Calculated properties

r2SCAN predicts that Bi incorporated on the Hf sublattice in cubic SrHfO3 (1 in every 8 substituted) (remark: doubtful) has a total magnetic moment per cell of 0.407 Bohr magnetons and a highest spin magnetic moment among all atomic sites of 0.099 Bohr magnetons.
WC gives Ag incorporated on the Mg sublattice in MgSbF5 [P2_1/c] (1 in every 4 substituted) a total magnetic moment per cell of 1 Bohr magnetons and a highest spin magnetic moment among all atomic sites of 0.508 Bohr magnetons.
r2SCAN+D3(BJ)-ATM predicts that neutral Cu on the In site (site 2 of 2) in LiCuIn2Se4 [I-4] (supercell of 32 atoms) (remark: doubtful: the moment doesn't fit the electron count, so bands are partly filled on this k-mesh) has a total magnetic moment per cell of 0.580 Bohr magnetons and a highest spin magnetic moment among all atomic sites of 0.101 Bohr magnetons.
LDA gives P substituting for S in In2Ga2SSe3 [P3m1] (1 in 4) (remark: doubtful: the moment doesn't fit the electron count, so bands are partly filled on this k-mesh) a total magnetic moment per cell of 0.553 Bohr magnetons and a highest spin magnetic moment among all atomic sites of 0.110 Bohr magnetons.
r2SCAN+rVV10 gives N substituting for O (site 3 of 4) in LuScSi2O7 [C2] (1 in 21) a total magnetic moment per cell of 1 Bohr magnetons and a highest spin magnetic moment among all atomic sites of 0.511 Bohr magnetons.
PBE+U predicts that N incorporated on the O sublattice (4-fold site) in Ni3SO6 [R3] (1 in every 24 substituted) (remark: not the ground state) has a total magnetic moment per cell of 23 Bohr magnetons and a highest spin magnetic moment among all atomic sites of 1.719 Bohr magnetons.
r2SCAN predicts that a neutral missing In atom (next to 4 P) in In6P5As [C222] (supercell of 24 atoms) (remark: doubtful: the moment doesn't fit the electron count, so bands are partly filled on this k-mesh) has a total magnetic moment per cell of 1.101 Bohr magnetons and a highest spin magnetic moment among all atomic sites of 0.229 Bohr magnetons.
PBE predicts that Nb substituting for Zr in monoclinic ZrO2 [P21/c] (12.5% Nb) has a total magnetic moment per cell of 1 Bohr magnetons and a highest spin magnetic moment among all atomic sites of 0.395 Bohr magnetons.
LDA predicts that As incorporated on the S sublattice (next to 2 Zr) in CaZrS3 [Pnma] (1 in every 24 substituted) (remark: doubtful: the moment doesn't fit the electron count, so bands are partly filled on this k-mesh) has a total magnetic moment per cell of 0.779 Bohr magnetons and a highest spin magnetic moment among all atomic sites of 0.377 Bohr magnetons.
r2SCAN+rVV10 gives a neutral Sn vacancy in rutile SnO2 [P42/mnm] (24-atom cell) a total magnetic moment per cell of 4 Bohr magnetons and a highest spin magnetic moment among all atomic sites of 0.593 Bohr magnetons.
LDA predicts that a neutral Si vacancy (site 2 of 2) in GeSi3O8 [Cmmm] (24-atom cell) (remark: doubtful: the moment doesn't fit the electron count, so bands are partly filled on this k-mesh) has a total magnetic moment per cell of 2.533 Bohr magnetons and a highest spin magnetic moment among all atomic sites of 0.362 Bohr magnetons.
PBEsol+D3 gives a neutral F interstitial defect in InAlO3 [R32] (supercell of 40 atoms) a total magnetic moment per cell of 1 Bohr magnetons and a highest spin magnetic moment among all atomic sites of 0.673 Bohr magnetons.
r2SCAN predicts that In substituting for Mg in rutile MgF2 [P42/mnm] (1 in 8) has a total magnetic moment per cell of 1 Bohr magnetons.
LAK gives Si incorporated on the P sublattice in β-Li3PO4 [Pmn2_1] (1 in every 4 substituted) a total magnetic moment per cell of 1 Bohr magnetons and a highest spin magnetic moment among all atomic sites of 0.222 Bohr magnetons.
PBE+D3(BJ) predicts that a neutral As vacancy (next to 3 Ga and 1 In) in InGa2AlAs4 [Pm] (32-atom cell) (remark: doubtful) has a total magnetic moment per cell of 0.162 Bohr magnetons and a highest spin magnetic moment among all atomic sites of 0.017 Bohr magnetons.
PBE predicts that Ti incorporated on the Ta sublattice in LiNbO3-type LiTaO3 (1 in every 8 substituted) (remark: doubtful) has a total magnetic moment per cell of 1 Bohr magnetons and a highest spin magnetic moment among all atomic sites of 0.143 Bohr magnetons.
PBEsol predicts that a neutral missing Sc atom in Sc2AlN3 [I4/mmm] (supercell of 30 atoms) (remark: doubtful) has a total magnetic moment per cell of 0.392 Bohr magnetons and a highest spin magnetic moment among all atomic sites of 0.075 Bohr magnetons.
r2SCAN predicts that a neutral missing Ge atom (site 2 of 2) in ordered Sn0.25Ge0.5Si0.25O2 [Imm2] (supercell of 36 atoms) has a total magnetic moment per cell of 4 Bohr magnetons.
LDA predicts that Fe incorporated on the Mn sublattice in MnS [R-3m] (1 in every 14 substituted) has a total magnetic moment per cell of 1 Bohr magnetons and a highest spin magnetic moment among all atomic sites of 4.104 Bohr magnetons.
PBE predicts that a neutral missing Li atom (3-fold site) in Li2NbBiO6 [R3] (supercell of 40 atoms) has a total magnetic moment per cell of 0.999 Bohr magnetons and a highest spin magnetic moment among all atomic sites of 0.159 Bohr magnetons.
HSE06 gives P incorporated on the Te sublattice (3-fold site) in a sheet of GeSb2Se2Te2 (1 in every 8 substituted) (remark: doubtful) a total magnetic moment per cell of 1 Bohr magnetons.
r2SCAN gives As substituting for Se in a sheet of GaSe (1 in 18) a total magnetic moment per cell of 1 Bohr magnetons and a highest spin magnetic moment among all atomic sites of 0.243 Bohr magnetons.
PBEsol predicts that a neutral missing K atom in ordered Cs0.25K0.75I0.25Br0.75 [Pm-3m] (supercell of 32 atoms) has a total magnetic moment per cell of 0.982 Bohr magnetons and a highest spin magnetic moment among all atomic sites of 0.060 Bohr magnetons.
WC predicts that a neutral missing Ga atom in InGaZnO4 [R3m] (supercell of 28 atoms) has a total magnetic moment per cell of 3 Bohr magnetons and a highest spin magnetic moment among all atomic sites of 0.540 Bohr magnetons.